DFT-PBEsol run on K2NiF4-type Rb2MgF4 in I4/mmm finished: effective mass of electrons = 0.48 m_e
DFT-PBE run on MgCd2ZnSe4 in No. 82, -1.2% (001) biaxial strain finished: effective mass of electrons = 0.11 m_e
DFT-PBE run on Sr2ZrPbO6 in No. 123 finished: effective mass of electrons = 0.30 m_e
DFT-PBEsol run on MgZn3S3Se in R3m finished: effective mass of electrons = 0.16 m_e
DFT-PBE run on AuLi3Se2 in Cmme finished: effective mass of electrons = 0.43 m_e
DFT (LDA) run on KHF2 in I4/mcm, +1.5% uniaxial strain along [100] finished: effective mass of electrons = 0.56 m_e
PBE+D3(BJ) run on ordered ZnS0.8Se0.2 in No. 160, uniaxial strain ∥ [11-20]: -2.25% finished: effective mass of electrons = 0.16 m_e
DFT-PBEsol run on ordered Sc0.5In0.5N in No. 31, uniaxial strain ∥ [001]: +1.6% finished: effective mass of electrons = 0.34 m_e
DFT-PBE run on trigonal Te in P3121 (remark: doubtful: the gap is so narrow that the bands may be inverted) finished: effective mass of electrons = 0.05 m_e; vs lab value: electron mass 0.08 m_e
DFT-PBEsol run on MgCd3S2Se2 in No. 8, -3% (001) biaxial strain, out-of-plane dimension fixed finished: effective mass of electrons = 0.13 m_e
DFT (LDA) run on zincblende GaN in No. 216 finished: effective mass of electrons = 0.16 m_e; vs lab value: electron mass 0.15 m_e (zincblende, band edge)
DFT-PBEsol run on CsCu2Cl3 in Cmcm finished: effective mass of electrons = 0.40 m_e
DFT (LDA) run on Y2Al5N7 in No. 166 finished: effective mass of electrons = 0.38 m_e
DFT-PBE run on Sn3GeS8, sheet, +3% uniaxial strain along a shortest lattice vector finished: effective mass of electrons = 0.42 m_e
DFT (LDA) run on AlH3 in R-3c finished: effective mass of electrons = 0.30 m_e
DFT-r2SCAN run on InLuO3 in No. 155 finished: effective mass of electrons = 0.30 m_e
PBE+D3(BJ) run on Se in P3121, +1.5% biaxial strain in the (0001) plane finished: effective mass of electrons = 0.12 m_e
RPBE run on MgZn6O7 in Cm, +1% biaxial strain in the (001) plane finished: effective mass of electrons = 0.19 m_e
DFT-PBEsol run on Cd6S5Se in No. 156, -0.8% (10-10) biaxial strain finished: effective mass of electrons = 0.11 m_e
DFT-PBEsol run on In2Ga2SSe3, 2D form finished: effective mass of electrons = 0.20 m_e
optB86b-vdW run on In3Ga3WO12 in R3 finished: effective mass of electrons = 0.27 m_e
DFT-r2SCAN run on InPO4 in No. 141 finished: effective mass of electrons = 0.36 m_e
DFT-r2SCAN run on InGaAl6N8 in No. 6 finished: effective mass of electrons = 0.29 m_e
GLLB-SC run on W2Mo2Se3Te5 in No. 156, uniaxial strain ∥ [0001]: +1% finished: effective mass of electrons = 0.44 m_e